Calculated properties

According to DFT-PBEsol, orthorhombic ordered ZrTaSi₀.₂₅Ge₀.₇₅ [Amm2] has a lattice constant a of 5.424 Å, a lattice constant b of 5.423 Å, a lattice constant c of 14.76 Å, a density of 10.21 g/cm³ and a mean distance to the nearest neighbour of 2.747 Å.

According to DFT (r2SCAN), monoclinic Sr₂LuWO₆ [C2/m] has a lattice constant a of 9.939 Å, a lattice constant b of 5.764 Å, a lattice constant c of 5.810 Å, a density of 7.700 g/cm³, a mean distance to the nearest neighbour of 2.099 Å and a β of the conventional cell of 125.3 °.

According to DFT (r2SCAN), trigonal SrTa₂O₆ [P3̄1m] has a lattice constant a of 5.314 Å, a lattice constant c of 5.305 Å, a density of 6.981 g/cm³, a mean distance to the nearest neighbour of 2.051 Å and a mean distance from O to its 2 nearest neighbours of 1.988 Å.

At the DFT (r2SCAN) level, tetragonal Ba₂Ca₂As₂O [I4/mmm] shows a lattice constant a of 4.711 Å, a lattice constant c of 17.00 Å, a density of 4.582 g/cm³ and a mean distance to the nearest neighbour of 2.735 Å.

At the DFT-PBEsol level, cubic RuNiAl₂ [Fm3̄m] shows a lattice constant a of 5.841 Å, a density of 7.122 g/cm³ and a mean distance to the nearest neighbour of 2.529 Å.

According to DFT-PBEsol, orthorhombic SrMgAl₄ [Cmmm] has a lattice constant a of 4.629 Å, a lattice constant b of 7.978 Å, a lattice constant c of 7.108 Å, a density of 2.781 g/cm³, a mean distance to the nearest neighbour of 2.846 Å and a mean distance from Mg to its 12 nearest neighbours of 3.035 Å.

At the DFT (r2SCAN) level, hexagonal SrNi₂Zn₃ [P6/mmm] shows a lattice constant a of 5.435 Å, a lattice constant c of 3.844 Å, a density of 6.774 g/cm³ and a mean distance to the nearest neighbour of 2.590 Å.

According to DFT (r2SCAN), tetragonal Cs₂PoI₆ [I4/m] (+4.5% isotropic strain within the (001) plane) has a lattice constant a of 8.854 Å, a lattice constant c of 11.42 Å, a density of 4.588 g/cm³, a mean distance to the nearest neighbour of 3.287 Å, a shortest distance from Po to its first shell of neighbours of 3.004 Å and a longest distance from Po to its first shell of neighbours of 3.023 Å.